Calculated properties

Crystal & Symmetry & Method & v_t (polycrystal) [km s⁻¹] & Elastic Debye temperature θ_D [K] \\
\hline
HfMg3Ni6Zr2 & Immm & PET-OMat-S (machine-learned potential) & 2.610 & 352.2 \\